Calculated properties

RbIn2TlSe4 [P-6m2], -2% (10-10) biaxial strain
functional: PBEsol
energy relative to the unstrained cell: 5.047 meV/atom
mean in-plane stress, positive in tension: -1.518 GPa